When Ta₃Ni (space group No. 221) is calculated with PBE, the volume is 16.6 Å³/atom.